Computed values

Calculations on InGa2P3 (Cmc21) (+2.4% biaxial strain in the (100) plane) with DFT-PBEsol (remark: doubtful) yield a low-frequency dielectric constant of 13.6. Calculations on Sn2TaNbO7 (Cm) (+3% uniaxial strain along [001]) with DFT-PBEsol yield a low-frequency dielectric constant of 33.0. Calculations on indium monosulfide (#58) with r2SCAN+D3(BJ) yield a low-frequency dielectric constant of 15.0. Experimentally, Ta2O5 (phase not stated) at ambient pressure has a static permittivity of 25 (bulk material). Calculations on B-tantalum pentoxide (at 6 GPa) with DFT-r2SCAN yield a low-frequency dielectric constant of 30.7.